According to DFT-r2SCAN, Na2SbO3F (I4mm) has a formation energy of -1.97 eV/atom.

According to DFT (LDA), NaRb2TlF6 (R-3) (remark: doubtful: it includes the strain energy of another functional's geometry) has a formation energy of -2.61 eV/atom.

According to DFT-r2SCAN, Li2TlAsO4 (I-42m) has a formation energy of -1.68 eV/atom.

At the AM05 level, Cs3AuO (P63/mmc) (remark: doubtful: it includes the strain energy of another functional's geometry) shows a formation energy of -0.68 eV/atom.

According to DFT-PBEsol, Cs3Li3Bi2 (R-3m) has a formation energy of -0.44 eV/atom.

According to MACE-MPA-0 (machine-learned potential), Sc2C (P63mc) has a formation energy of -0.48 eV/atom.

According to SCAN+rVV10, Ga5P3Se3 (Pmm2) has a formation energy of -0.52 eV/atom.

At the RPA@r²SCAN level, RbNaS (F-43m) (remark: doubtful: it includes the strain energy of another functional's geometry) shows a formation energy of -1.20 eV/atom.

According to r²SCAN+D3(BJ), Hf2TaReS4Se4 (C2/m) has a formation energy of -1.13 eV/atom.

At the LAK level, Be2Si2P3Sb (C2) (remark: doubtful: it includes the strain energy of another functional's geometry) shows a formation energy of -0.25 eV/atom.

At the optB88-vdW level, WMo2S2Se4 (Cm) shows a formation energy of -0.78 eV/atom.

At the DFT-r2SCAN level, MgSc2SeS2Te (P1) shows a formation energy of -1.58 eV/atom.

According to DFT-r2SCAN, BaLu2Se3 (P-3m1) has a formation energy of -1.97 eV/atom.

At the DFT (LDA) level, CsAsTe2 (R3m) shows a formation energy of -0.42 eV/atom.

At the DFT-PBEsol level, Ag2GaBTe2Se2 (C2) shows a formation energy of -0.11 eV/atom.

According to DFT (LDA), CdSiN2 (I-42d) (remark: doubtful: it includes the strain energy of another functional's geometry) has a formation energy of -0.90 eV/atom.

According to DFT-r2SCAN, YScCuAg (F-43m) has a formation energy of -0.25 eV/atom.

At the DFT-r2SCAN level, Ta4CN3 (Cmm2) shows a formation energy of -1.10 eV/atom.

According to DFT-PBEsol, K3InNb2O8 (P-3m1) has a formation energy of -2.26 eV/atom.

According to DFT-HSE06, GeSi7 (Cmm2) (remark: doubtful: it includes the strain energy of another functional's geometry) has a formation energy of 0.12 eV/atom.

According to AM05, Rb2GeAs2 (Ibam) (remark: doubtful: it includes the strain energy of another functional's geometry) has a formation energy of -0.46 eV/atom.

According to DFT-HSE06, SrYAuS3 (Cmcm) has a formation energy of -1.73 eV/atom.

At the PET-MAD-S 1.6 (machine-learned potential) level, Si4C3Ge (I-42m) shows a formation energy of 0.10 eV/atom.

At the DFT-r2SCAN level, Si3CO8 (C2) shows a formation energy of -2.48 eV/atom.

According to rMS-RPBEl, SrAuBi (P-6m2) (remark: doubtful: it includes the strain energy of another functional's geometry) has a formation energy of -0.75 eV/atom.

According to DFT-r2SCAN, CoRu3 (C2/m) has a formation energy of 0.24 eV/atom.

At the DFT-r2SCAN level, Mg2Si2P3As (C2) shows a formation energy of -0.50 eV/atom.

According to DFT (LDA), HfCoGe2 (P4/nmm) (remark: doubtful: it includes the strain energy of another functional's geometry) has a formation energy of -0.58 eV/atom.

At the HSE06+D3(BJ) level, W2Mo2S7Se (P3m1) shows a formation energy of -1.00 eV/atom.

At the SevenNet-l3i5 (machine-learned potential) level, Mg2SnO4 (P-3m1) shows a formation energy of -2.07 eV/atom.

At the PET-MAD-S 1.6 (machine-learned potential) level, Sr2Au (Cmce) shows a formation energy of -0.52 eV/atom.

At the SevenNet-l3i5 (machine-learned potential) level, CaRhNiSn2 (I-4m2) shows a formation energy of -0.49 eV/atom.